Simulation summary

Q: What does DFT (r2SCAN) give for Mg₁₇Sr₂ (No. 194)?
A: The bulk modulus is 34 GPa.

Q: What does DFT (r2SCAN) give for CoSb2 (Pnnm)?
A: The bulk modulus is 107 GPa.